- orthorhombic AuCu₂Sn(100) surface (Ama2), 4.4 Å thin film: GGA-PBE surface formation energy 0.8 J/m²
- orthorhombic InSe(010) surface (Pnnm), 22.1 Å thin film: MACE-MPA-0+D3(BJ) (machine-learned potential) surface formation energy 0.6 J/m²
- orthorhombic CoNiGeSi(010) surface (Pmc2₁), 17.5 Å thin film: LDA (remark: doubtful: it includes the strain energy of another functional's geometry) surface formation energy 2.3 J/m²
- GeSiO4 (P21212), (010) surface, 9.4 Å film: r²SCAN (remark: doubtful: it includes the strain energy of another functional's geometry) surface formation energy 1.4 J/m²
- monoclinic GaAlO3 (C2/m), (100) surface, 17.7 Å film: LDA (remark: doubtful: it includes the strain energy of another functional's geometry) surface formation energy 0.9 J/m²
- tetragonal IrCoCdSi(110) surface (P4mm), 4.0 Å thin film: LDA surface formation energy 2.2 J/m²
- tetragonal TiAu₄(110) surface (I4/m), 9.1 Å thin film: GGA-PBE (remark: doubtful: it includes the strain energy of another functional's geometry) surface formation energy 1.3 J/m²
- orthorhombic ordered Zr₀.₅Ti₀.₅N(010) surface (Pmmn), 4.5 Å thin film: MACE-MPA-0 (machine-learned potential) surface formation energy 1.4 J/m²
- AlTaCSi (R3m), (11-20) surface, 4.5 Å film: GGA-PBEsol surface formation energy 2.2 J/m²
- cubic CdSe(110) surface (F-43m), 6.6 Å thin film: GGA-PBE surface formation energy 0.3 J/m²
- Ge3Si2C3 (P3m1), (11-20) surface, 4.9 Å film: PW91 (remark: doubtful: it includes the strain energy of another functional's geometry) surface formation energy 1.0 J/m²
- CdIn (P4/nmm), (110) surface, 4.5 Å film: LDA (VWN) (remark: doubtful: it includes the strain energy of another functional's geometry) surface formation energy 0.7 J/m²
- anti-CdI2-type Ti₂O(11-20) surface, 5.9 Å thin film: GGA-PBE (remark: doubtful: it includes the strain energy of another functional's geometry) surface formation energy 2.3 J/m²
- B20 RuGe (P213), (001) surface, 7.2 Å film: PET-MAD-S 1.6+D3(BJ) (machine-learned potential) surface formation energy 2.3 J/m²
- orthorhombic FeCo(010) surface (Cmmm), 4.0 Å thin film: GGA-PBE surface formation energy 2.2 J/m²
- hexagonal GeO₂(0001) surface, 9.5 Å thin film: rigid-ion Morse (force field) surface formation energy 1.2 J/m²